Simulation summary

* Ti5CN4 in C2/m, neutral Ti vacancy (next to 2 C and 4 N), 30-atom cell, from the pure elements: LDA (remark: doubtful: it includes the strain energy of another functional's geometry) formation energy 5.37 eV
* TiSi2-type titanium digermanide, neutral vacancy on the Ge sublattice (V(Ge)), 36-atom cell, Ge-rich: r2SCAN+D3(BJ)-ATM (remark: doubtful: it includes the strain energy of another functional's geometry) formation energy 1.63 eV